hydroxylated α-Al2O3(1-102), with 4.1 terminal OH and 4.1 bridging OH per nm², C atom (in C2H5S; bonded to 2 H, C and S) of reacted EtSH (split into C2H5S (on Al) and H (on O)), coverage 0.82 per nm²; r²SCAN ΔSCF on r²SCAN+rVV10 geometries (remark: not checked against measurements; other products may be lower); core-level C 1s binding-energy shift (relative to C bonded to 2 H, C and S in gaseous EtSH): -1.54 eV; initial-state part of the C 1s shift (relative to C bonded to 2 H, C and S in gaseous EtSH): -0.34 eV; final-state (screening) part of the C 1s shift (relative to C bonded to 2 H, C and S in gaseous EtSH): -1.20 eV
amorphous SiO2 bearing 4.1 OH groups per square nanometer, C atom (in C8H26N4Zr; bonded to 3 H and N; one of 8 alike) of reacted Zr(NMe2)4 (turned into C8H26N4Zr (with H2 from the slab, on O)), coverage 0.69 × 10¹⁴ cm⁻²; HSE06 ΔSCF on r²SCAN+rVV10 geometries (remark: not checked against measurements; one small patch, and a learned potential made the glass; the surface is metastable, as it has a lower form; other products may be lower); core-level C 1s binding-energy shift (relative to C bonded to 3 H and N in gaseous Zr(NMe2)4, a mean over 8 such atoms): 0.48 eV
monoclinic HfO2 with a fluorinated (001) face carrying bridging fluorine at an areal density of 7.6 nm⁻², C atom (in C6H15O3Si; bonded to 3 H and C; one of 3 alike) of reacted Si(OEt)4 (split into C6H15O3Si (on Hf and O) and C2H5O (on Hf)), coverage 0.95 × 10¹⁴ cm⁻²; r²SCAN ΔSCF on r²SCAN+rVV10 geometries (remark: not checked against measurements; one of several forms of this termination; the surface is metastable, as it has a lower form; other products may be lower); core-level C 1s binding-energy shift (relative to C bonded to 3 H and C in gaseous Si(OEt)4): 0.36 eV; initial-state part of the C 1s shift (relative to C bonded to 3 H and C in gaseous Si(OEt)4): 1.17 eV; final-state (screening) part of the C 1s shift (relative to C bonded to 3 H and C in gaseous Si(OEt)4): -0.81 eV
beta-Si3N4 (0001) (clean surface), C atom (in C12H9Co2O6; bonded to C and 2 Co, and to Si of the surface) of reacted dicobalt hexacarbonyl tert-butylacetylene (split into C12H9Co2O6 (on N and Si) and H (on N)), coverage 0.67 × 10¹⁴ cm⁻²; PBEsol ΔSCF on r²SCAN+rVV10 geometries (remark: not checked against measurements; the surface is metastable, as it has a lower form; other products may be lower); core-level C 1s binding-energy shift (relative to C bonded to H, C and 2 Co in gaseous CCTBA): -1.25 eV